First-principles data

- InGaZnO4 (amorphous, low density, 4.75 g/cm³), O atom (bonded to 2 In and 2 Zn at 1.97 to 2.34 Å), defect-free, melt-quenched sample 3: r2SCAN (remark: such values missed their lab check; a learned potential made the glass) ¹⁷O quadrupolar coupling constant C_Q -2.92 MHz, η (EFG) 0.41